Task: estimate the HSE06 + transition-state theory with a kT/h prefactor result for a Si dangling bond (backed by three Si, a centre of the Pb family) near the interface of SiO₂ on biaxially strained Si₀.₇₅Ge₀.₂₅(110) (in-plane lattice constant of Si) (0.9 Å into the Si0.75Ge0.25 from interface 1, total charge 0, reaction: Si• + NH3 → Si-NH2 + H) (remark: one path at one site in one model; the bonds that change differ from those named; the released atom ends up bonded, not free; the products have a lower arrangement; not checked against measurements).
Answer: log10 of the ZPE-corrected reverse rate constant in s⁻¹ at 125 °C 11.0 and log10 of the ZPE-corrected reverse rate constant in s⁻¹ at 400 °C 12.0

Q: What does HISS + transition-state theory with a kT/h prefactor give for a Si dangling bond back-bonded to three O atoms near the SiO₂/Si(110) interface (4.3 Å into the amorphous SiO2 from interface 2, total charge 0, reaction: Si• + NH3 → Si-NH2 + H) (remark: one path at one site in one model; the bonds that change differ from those named; an end point may not be fully relaxed; not checked against measurements)?
A: The log10 of the ZPE-corrected reverse rate constant in s⁻¹ at 125 °C is 5.9 and the log10 of the ZPE-corrected reverse rate constant in s⁻¹ at 400 °C is 9.0.